First-principles data

1. Y3NiIn5 (P-62m): r2SCAN meta-GGA Y 4d partial density of states at the Fermi level per eV per Y atom 0.47, Ni 3d partial density of states at the Fermi level per eV per Ni atom 0.19, In 5s partial density of states at the Fermi level per eV per In atom 0.019, In 5p partial density of states at the Fermi level per eV per In atom 0.15
2. LiBrF6 (C2/m): r2SCAN+rVV10 energy above the convex hull 58 meV atom⁻¹, cohesive energy (E_coh) 2.57 eV/atom, density 3.42 g/cm^3